## hexagonal CsTi₃GaSb₄ [P6/mmm, hexagonal]
r2SCAN+rVV10 results
density: 5.44 g/cm³
energy above competing phases: 154 meV/atom
cohesive energy: 3.72 eV/atom
states at Fermi level: 0.28 per eV per atom

## tetragonal Cu₂WTe₄ [P4̄2c, tetragonal]
r2SCAN+rVV10 results
volume: 27.9 Å³/atom

## tetragonal CsMgAs [P4/nmm, tetragonal]
the study of doping limits (r2SCAN, against HSE06's band edges) results
p-type doping limit above the valence-band top: -0.39 eV
n-type doping limit below the conduction-band bottom: -0.33 eV

## Ti3Si2N6 [R-3m], (0001) surface
DFT-r2SCAN results
surface energy: 0.06 J/m2

## monoclinic InAlSe₂ [C2/c, monoclinic]
DFT-r2SCAN results
magnetic moment: 0.00 μB/atom

## λ-Ta2O5 [Pbam], (110) surface
DFT-r2SCAN results
ionization potential: 6.81 eV

## triclinic Al₄Ge₉SiO₂₆ [P1̄, triclinic]
r2SCAN+rVV10 results
density: 5.61 g/cm³
energy above competing phases: 41 meV/atom
cohesive energy: 5.58 eV/atom

## hexagonal La₅Ge₃ [P6₃/mcm, hexagonal]
DFT-r2SCAN results
density: 6.17 g/cm³
energy above competing phases: 45 meV/atom
cohesive energy: 4.72 eV/atom
states at Fermi level: 0.68 per eV per atom

## hexagonal Hg₃Nb₁₃N₁₂ [P6̄m2, hexagonal], (0001) face
DFT-r2SCAN results
work function: 4.47 eV

## triclinic K₂Si₄O₉ [P1̄, triclinic]
DFT-r2SCAN results
mean surface energy of the equilibrium shape: 0.31 J/m²
share of the equilibrium shape on its main form of face: 58 %
flatness of the equilibrium shape: 2
elongation of the equilibrium shape: 3.03
sphericity of the equilibrium shape: 0.64
formation energy of a 5 nm particle: -2.775 eV per atom

## tetragonal CsGa₃F₈ [P4/nmm, tetragonal]
r2SCAN+rVV10 results
magnetic moment: 0.00 μB/atom

## monoclinic KSiAsTe [P2₁/c, monoclinic]
DFT-HSE06 results
computed least direct gap: 2.47 eV
computed band gap with spin-orbit coupling: 2.12 eV

## hexagonal WCo₃Ni₂ [P6̄2m, hexagonal]
DFT-r2SCAN results
shear modulus: 106 GPa
Young's modulus: 278 GPa

## trigonal LiSc₂Hf₄Hg₂B₁₂ [P3̄m1, trigonal]
DFT-r2SCAN results
formation energy: -0.77 eV/atom

## monoclinic Ge₅SiAs₄ [C2/m, monoclinic]
DFT-r2SCAN results
computed band gap: 1.50 eV

## rhombohedral MgHfZr₄N₆ [R3̄m, rhombohedral], (0001) face
DFT-r2SCAN results
work function: 3.43 eV

## rhombohedral ScGeH₃CO₃ [R3̄, rhombohedral]
r2SCAN+D4 results
shear modulus: 18 GPa
Young's modulus: 44 GPa

## trigonal MgPd₃Te₄ [P3̄m1, trigonal], (101̄0) face, slab: large
RPBE results
adsorption energy of H by RPBE: 0.21 eV
adsorption energy of CO by RPBE: -0.45 eV
adsorption energy of H less that of CO by RPBE: 0.66 eV

## cubic CoAl₂O₄ [Fd3̄m, cubic]
HSE06, on the structure from r2SCAN+U+rVV10 results
electronic permittivity: 3.29

## cubic Mg₃WO₆ [Ia3̄, cubic]
DFT-HSE06 results
volume: 10.7 Å³/atom

## tetragonal K₂BeSnSe₄ [I4̄2m, tetragonal]
DFT-PBEsol results
shear modulus: 15 GPa
Young's modulus: 38 GPa

## CoIrP4 [P21]
DFT-HSE06 results
computed band gap: 1.12 eV

## monoclinic In₄SbAs₃ [P2₁/m, monoclinic], (012) face
r2SCAN+rVV10 results
surface energy: 0.52 J/m2

## LiZn2AlS4 [Pc]
DFT-r2SCAN results
formation energy: -1.22 eV/atom